Simulation summary

α-cristobalite SiO2(101) with 4.9 single silanols per nm², etch step (*O)SnF3 + HF(g) → *OH + SnF4(g) (HF breaking the last Sn-O back bond; once the site has reacted with 2 HF; Sn in place of the reacting Si atom; the site also has a dative bond to *OH), 1.63 nm² cell by HSE06-D3(BJ)//r2SCAN+rVV10 with a ωB97M-V cluster correction (remark: r2SCAN+rVV10 missed its lab check on barriers) → barrier height ΔE‡ above the adsorbed pre-reaction complex 0.93 eV, transition-state energy minus the sum of the isolated reactant energies 0.33 eV, reverse barrier from an intermediate 0.37 eV, overall reaction barrier, taken as the greatest climb from any state to a later one on the energy profile including desorption 1.75 eV